Computed values

CCSD(T)//ωB97X-D3(BJ) run on the gas-phase dissociative ionization e⁻ + CHClI2 → CHI2⁺ + Cl + 2 e⁻ finished: thermochemical threshold E_th(0 K) = 10.80 eV
B2GP-PLYP-D3(BJ)//ωB97X-D3(BJ) run on ion-pair production in the gas phase (e + PdO(OH) → Pd(OH)⁺ + O⁻ + e) (remark: not checked against measurements) finished: thermochemical threshold E_th(0 K) = 10.33 eV
CCSD(T)//ωB97X-D3(BJ) run on gas-phase dissociative electron attachment e⁻ + HfCpF → HfF⁻ + Cp (remark: not checked against measurements) finished: thermochemical threshold E_th(0 K) = 4.11 eV
PBE0-D3(BJ)//ωB97X-D3(BJ) run on gas-phase dissociative ionization e⁻ + TeH(OSiMe3) → Te(OSiMe3) + H⁺ + 2 e⁻ (remark: not checked against measurements) finished: thermochemical threshold E_th(0 K) = 16.16 eV
r2SCAN-D4//ωB97X-D3(BJ) run on gas-phase ion-pair formation e⁻ + In(allyl) → In⁺ + allyl⁻ + e⁻ (remark: not checked against measurements; a structure keeps a stray imaginary mode) finished: thermochemical threshold E_th(0 K) = 7.38 eV
ωB97M-V//ωB97X-D3(BJ) run on production of SH⁻ plus Zr(SH) by dissociative attachment of a free electron to vapor-phase Zr(SH)2 (remark: not checked against measurements; a ground state's spin is unsure) finished: thermochemical threshold E_th(0 K) = 1.83 eV
ωB97M-V//ωB97X-D3(BJ) run on gas-phase ion-pair formation e⁻ + InCpMe → InCp⁺ + CH3⁻ + e⁻ (remark: not checked against measurements) finished: thermochemical threshold E_th(0 K) = 7.96 eV
ωB97M-V//ωB97X-D3(BJ) run on gas-phase electron-impact dissociative ionization e + Si2Br6 → SiBr3SiBr2⁺ + Br + 2e, parent molecule: hexabromodisilane (remark: not checked against measurements) finished: thermochemical threshold E_th(0 K) = 11.05 eV